Computed values

[PBEsol on HSE06 geometries] alpha-Al₂O₃ (R3̄c), defect pair of N at the O position and Zr at the Al position (NO–ZrAl), charge -1, spin 1/2, about C1 symmetry, nucleus: O with 3 Al at 1.81 to 2.04 Å and 1 Zr at 2.22 Å, 2.22 Å from the atom with the most spin: ¹⁷O Fermi contact term = -11.0 MHz, anisotropic part b of the ¹⁷O hyperfine interaction (A∥ = a_iso + 2b) = -3.72 MHz, integrated spin magnetization in the atom's Voronoi volume = 0.044 electrons
[DD-PBE0 on HSE06 geometries] baddeleyite-type HfO₂, defect pair of N at the O position and Ta at the Hf position (NO–TaHf), charge -1, spin 1/2, on the O site with 4 Hf at a mean 2.20 Å, about C1 symmetry, nucleus: O with 2 Hf at 2.01 to 2.14 Å and 1 Ta at 2.05 Å, 2.05 Å from the atom with the most spin: ¹⁷O Fermi contact term = 3.50 MHz, anisotropic part b of the ¹⁷O hyperfine interaction (A∥ = a_iso + 2b) = -4.06 MHz, ¹⁷O NQCC = -1.70 MHz, integrated spin magnetization in the atom's Voronoi volume = 0.045 electrons
[r2SCAN on HSE06 geometries] monoclinic ZrO₂ (P2₁/c), defect pair of Ge at the Zr position and an O vacancy (GeZr–VO), charge -1, spin 1/2, on the O site with 3 Zr at a mean 2.09 Å, about C1 symmetry, nucleus: O with 3 Zr at 2.06 to 2.16 Å, 2.76 Å from the atom with the most spin (remark: in a test radical the isotropic part was over 25% off the all-electron value): ¹⁷O Fermi contact term = -12.6 MHz, anisotropic part b of the ¹⁷O hyperfine interaction (A∥ = a_iso + 2b) = -1.52 MHz
[r2SCAN on HSE06 geometries] β-Ga₂O₃ (C2/m), defect pair of Cl at the O position and Fe at the Ga position (ClO–FeGa), charge +1, spin 5/2, on the O site with 3 Ga at a mean 1.91 Å and the Ga site with 6 O at a mean 2.00 Å, about C1 symmetry, nucleus: O with 3 Ga at 1.87 to 2.13 Å and 1 Fe at 1.94 Å, 1.94 Å from the atom with the most spin (remark: in a test radical the isotropic part was over 25% off the all-electron value): ¹⁷O Fermi contact term = -13.3 MHz, anisotropic part b of the ¹⁷O hyperfine interaction (A∥ = a_iso + 2b) = -3.29 MHz
[r2SCAN on HSE06 geometries] B1 MgO, defect pair of Ti at the Mg position and an O vacancy (TiMg–VO), charge +1, spin 1/2, about C2v symmetry, nucleus: O with 5 Mg at 2.11 to 2.12 Å and 1 Ti at 2.13 Å, 2.13 Å from the atom with the most spin (remark: in a test radical the isotropic part was over 25% off the all-electron value): ¹⁷O Fermi contact term = -5.48 MHz, anisotropic part b of the ¹⁷O hyperfine interaction (A∥ = a_iso + 2b) = -2.90 MHz
[r2SCAN on HSE06 geometries] tetragonal SrTiO3 (I4/mcm), Pt on Ti's site, charge -1, spin 1/2, about C1 symmetry, nucleus: O with 1 Ti at 1.92 Å, 1 Pt at 2.00 Å and 4 Sr at 2.62 to 2.90 Å, 2.0 Å from the atom with the most spin (remark: some of the distortion may be the host's own; in a test radical the isotropic part was over 25% off the all-electron value): ¹⁷O Fermi contact term = -12.3 MHz, anisotropic part b of the ¹⁷O hyperfine interaction (A∥ = a_iso + 2b) = -1.65 MHz
[HSE06 hybrid DFT] cubic Y₂O₃, defect pair of Ge at the Y position and N at the O position (GeY–NO), charge +3, spin 1/2, on the Y site with 6 O at a mean 2.28 Å, about C1 symmetry, nucleus: O with 1 N at 1.35 Å and 3 Y at 2.42 to 2.69 Å, 1.35 Å from the atom with the most spin: ¹⁷O Fermi contact term = -23.6 MHz, anisotropic part b of the ¹⁷O hyperfine interaction (A∥ = a_iso + 2b) = -41.7 MHz, ¹⁷O NQCC = -11.8 MHz, asymmetry of the EFG tensor = 0.72, integrated spin magnetization in the atom's Voronoi volume = 0.230 electrons, s contribution to the site's PAW-sphere spin magnetisation = 0.004 electrons
[r2SCAN on HSE06 geometries] B4 ZnO, Bi at the Zn position (BiZn), charge +2, spin 1/2, about C3v symmetry, nucleus: O with 3 Zn at 2.05 to 2.08 Å and 1 Bi at 2.10 Å, with the most spin, mean of 3 alike (remark: in a test radical the isotropic part was over 25% off the all-electron value): ¹⁷O Fermi contact term = -62.7 MHz, anisotropic part b of the ¹⁷O hyperfine interaction (A∥ = a_iso + 2b) = -30.1 MHz
[PBEsol on HSE06 geometries] alpha-quartz SiO₂ (P3₂21), defect pair of Zr at the Si position and a K interstitial defect (Zr_Si–Kᵢ), charge 0, spin 1/2, about C1 symmetry, nucleus: O with 1 Si at 1.58 Å and 1 Zr at 2.00 Å, 2.0 Å from the atom with the most spin (remark: this charge is never the stable one): ¹⁷O Fermi contact term = -17.1 MHz, anisotropic part b of the ¹⁷O hyperfine interaction (A∥ = a_iso + 2b) = -1.41 MHz, ¹⁷O NQCC = -2.44 MHz, integrated spin magnetization in the atom's Voronoi volume = 0.039 electrons
[r2SCAN on HSE06 geometries] HfZrO4 (Pc), La on Zr's site next to interstitial H, polar orthorhombic phase, Hf and Zr in alternate (001) planes, charge +1, spin 1/2, about C1 symmetry, nucleus: O with 1 Zr at 2.13 Å, 2 Hf at 2.15 to 2.24 Å and 1 La at 2.46 Å, 4.68 Å from the atom with the most spin (remark: a lower, rearranged state exists; in a test radical the isotropic part was over 25% off the all-electron value): ¹⁷O Fermi contact term = -4.63 MHz, anisotropic part b of the ¹⁷O hyperfine interaction (A∥ = a_iso + 2b) = -3.90 MHz
[DD-PBE0 on HSE06 geometries] tetragonal rutile SnO₂, defect pair of Sb at the Sn position and a Sn vacancy (SbSn–VSn), charge -2, spin 1/2, about C1 symmetry, nucleus: O with 2 Sn at 2.06 to 2.09 Å, with the most spin (remark: not fully relaxed): ¹⁷O Fermi contact term = -50.2 MHz, anisotropic part b of the ¹⁷O hyperfine interaction (A∥ = a_iso + 2b) = -133 MHz, ¹⁷O NQCC = -14.2 MHz, integrated spin magnetization in the atom's Voronoi volume = 0.910 electrons
[HSE06 hybrid DFT] hexagonal GeO₂, defect pair of Al at the Ge position and an O vacancy (AlGe–VO), charge 0, spin 1/2, about C1 symmetry, nucleus: O with 2 Ge at 1.74 to 1.75 Å, 3.32 Å from the atom with the most spin: ¹⁷O Fermi contact term = -7.37 MHz, anisotropic part b of the ¹⁷O hyperfine interaction (A∥ = a_iso + 2b) = -0.93 MHz, ¹⁷O NQCC = -7.49 MHz, asymmetry of the EFG tensor = 0.63, integrated spin magnetization in the atom's Voronoi volume = 0.013 electrons, s contribution to the site's PAW-sphere spin magnetisation = 0.001 electrons
[PBEsol on HSE06 geometries] indium gallium zinc oxide (InGaZnO₄) (P2/m), defect pair of W at the In position and a F interstitial defect (W_In–Fᵢ), Ga and Zn ordered in rows, charge +1, spin 1/2, on the In site with 6 O at a mean 2.19 Å, about Cs symmetry, nucleus: O with 1 W at 2.02 Å, 1 Zn at 2.08 Å and 2 In at 2.23 to 2.24 Å, 2.02 Å from the atom with the most spin, mean of 2 alike (remark: sensitive to the k-mesh): ¹⁷O Fermi contact term = -14.0 MHz, anisotropic part b of the ¹⁷O hyperfine interaction (A∥ = a_iso + 2b) = -4.53 MHz, ¹⁷O NQCC = 1.25 MHz, integrated spin magnetization in the atom's Voronoi volume = 0.049 electrons
[PBEsol on HSE06 geometries] zircon-type ZrSiO₄, oxygen divacancy (VO–VO), charge -1, spin 1/2, about C2 symmetry, nucleus: O with 1 Si at 1.62 Å and 2 Zr at 2.12 to 2.32 Å, 2.32 Å from the atom with the most spin, mean of 2 alike (remark: this charge is never the stable one): ¹⁷O Fermi contact term = -2.91 MHz, anisotropic part b of the ¹⁷O hyperfine interaction (A∥ = a_iso + 2b) = -1.22 MHz, ¹⁷O NQCC = -2.46 MHz, integrated spin magnetization in the atom's Voronoi volume = 0.016 electrons